Calculated properties

crystal & symmetry & system & functional & result \\
\hline
InAlSb2 & Pmn21 & +1.5% biaxial strain in the (100) plane & SevenNet-l3i5 (machine-learned potential) & E$_{strained}$ − E$_{unstrained}$ 3.001 meV per atom; average in-plane stress (σ$_{xx}$ + σ$_{yy}$)/2 (tensile > 0) 0.967 GPa \\
Al$_{2}$SeS & P$\bar{3}$m1, trigonal & - & revPBE+D3(BJ) & calculated bandgap 1.11 eV \\
ZrHfO$_{4}$ & I$\bar{4}$m2, tetragonal & +1.5% biaxial strain in the (001) plane & GGA-PBEsol & cell parameter a 4.047 Å; lattice constant c 10.37 Å; ρ 6.527 g/cc; mean NN distance 2.078 Å; minimum first-shell distance around Hf 2.074 Å; maximum first-shell bond length around hafnium 2.099 Å \\
Hf$_{2}$ZrS$_{4}$Se$_{2}$ & - & atomically thin sheet, +1.6% uniaxial strain along a shortest lattice vector & HSE06@PBE & calculated lowest direct band-gap energy E$_{dir}$ 2.178 eV \\
WTiO$_{4}$ & Cmmm, orthorhombic & +1.2% shear strain between [100] and [010] & PET-OMAD-S (machine-learned potential) & E$_{strained}$ − E$_{unstrained}$ 0.084 meV per atom; shear stress 0.349 GPa \\
ScCu$_{2}$InO$_{4}$ & P$\bar{3}$m1, trigonal & - & MACE-MPA-0 (machine-learned potential) & E$_{f}$ -1.89 eV atom⁻¹ \\
GaAlBN$_{3}$ & C222$_{1}$, orthorhombic & - & MACE-MPA-0 (machine-learned potential) & lowest optical phonon frequency at Γ (imaginary shown as negative) 189.3 cm-1 \\
HfZr$_{4}$CN$_{4}$ & R3m, rhombohedral & -3% biaxial strain in the (0001) plane & GGA-PBE & cell parameter a 3.164 Å; lattice constant c 40.80 Å; ρ 8.611 g/cc; mean NN distance 2.257 Å; minimum first-shell distance around Hf 2.231 Å; maximum first-shell bond length around hafnium 2.235 Å \\